Computed values

Calculations on an O atom (bonded to 2 In and 2 Zn at 1.91 to 2.25 Å) in amorphous In-Ga-Zn oxide (In:Ga:Zn = 2:1:3) (defect-free, quenched sample 3) with HSE06 on r2SCAN geometries (remark: such values missed their lab check; a learned potential made the glass) yield a quadrupole coupling C_Q of ¹⁷O of -1.89 MHz. Calculations on an O atom (bonded to 3 In; 3.72 Å from the defect) at interstitial H (charge -1; as H on metal; nearest metals Zn at 1.6 Å, Zn at 2.4 Å, In at 2.7 Å, In at 3.3 Å and In at 3.4 Å) in amorphous InZnO_x (In/Zn = 2/1) with HSE06 on r2SCAN geometries (remark: such values missed their lab check; a learned potential made the glass; usually not the lowest form at this charge) yield a quadrupole coupling C_Q of ¹⁷O of 4.27 MHz. Calculations on an O atom (bonded to 4 Zn; 3.35 Å from the defect) at an O vacancy (charge 0; the missing O was bonded to 1 In and 3 Zn; nearest metals Zn at 1.7 Å, Zn at 1.9 Å, Zn at 2.0 Å, In at 2.6 Å and Zn at 3.1 Å) in amorphous In-Zn oxide (In:Zn = 1:5) with HSE06 on r2SCAN geometries (remark: such values missed their lab check; a learned potential made the glass; it may ionize in a larger cell) yield a quadrupole coupling C_Q of ¹⁷O of -2.51 MHz. With HSE06 on r2SCAN geometries, we obtain for an O atom (bonded to 3 In and 1 Ga; 2.74 Å from the defect) at an O vacancy holding one H (charge +1; as H on metal; the missing O was bonded to 4 In; nearest metals In at 2.0 Å, In at 2.2 Å, In at 2.3 Å, In at 2.6 Å and In at 3.6 Å) in amorphous InGaO_x (In/Ga = 2/1) (remark: such values missed their lab check; a learned potential made the glass) a quadrupole coupling C_Q of ¹⁷O of 3.15 MHz.